Compound; Theory; Remark; Result
a-CuSi (atomic ratio Cu:Si = 66:34); r²SCAN; "a learned potential made the glass; some cells are partly ordered"; "harmonic heat capacity at 500 K 0.469 kJ/(kg K); harmonic heat capacity at 600 K 0.474 kJ/(kg K)"
a-CoNbB (atomic ratio Co:Nb:B = 78:15:7); r²SCAN; a learned potential made the glass; "harmonic heat capacity at 100 K 0.221 kJ/(kg K); harmonic heat capacity at 150 K 0.296 kJ/(kg K); harmonic heat capacity at 200 K 0.336 kJ/(kg K); harmonic heat capacity at 250 K 0.359 kJ/(kg K); harmonic heat capacity at 300 K 0.373 kJ/(kg K); harmonic heat capacity at 400 K 0.388 kJ/(kg K)"